Q: What does r2SCAN give for FeSi (#216) (NSP calculation)?
A: The atomic volume is 16.5 A^3/atom.

Task: estimate the HSE06 result for RbAuO (#139).
Answer: atomic volume 24.7 A^3/atom

Q: What does r2SCAN give for CsKU2Si4O14 (#38)?
A: The atomic volume is 16.7 A^3/atom.

Q: What does r2SCAN give for LiMnNb2O6 (#146)?
A: The atomic volume is 11.1 A^3/atom.

Q: What does r2SCAN+rVV10 give for Cs2Ag2GeS4 (#70)?
A: The atomic volume is 28.5 A^3/atom.

Task: estimate the r2SCAN+U result for corundum-type Co2O3.
Answer: atomic volume 8.5 A^3/atom

Task: estimate the r2SCAN result for LiZn4N3 (#8).
Answer: atomic volume 11.0 A^3/atom

Task: estimate the r2SCAN+rVV10 result for Sr6Bi2AsN (#225).
Answer: atomic volume 33.1 A^3/atom